crystal, case, functional, remark, result
c-Si, "gallium-vacancy complex, net spin 1 μB at charge 0 and 2 μB at charge -1", HSE06, the spin is unsure, (0/-) defect level above the top of the valence band 0.65 eV; (0/-) defect level below the bottom of the conduction band 0.49 eV
"H-precovered 4H-SiC(0001) surface with bilayer steps, bare only where the reaction needs open sites", "reaction SiCl2(g) + CH3* → CH2(SiHCl2)* (insertion in a surface bond) at a surface C atom at a step's edge, a neighbouring C bears H, 2.62 nm² cell", rev-vdW-DF2//r2SCAN+rVV10, not checked against measurements, binding energy before reaction (negative if bound) -0.46 eV; reaction energy from separated reactants to product -1.29 eV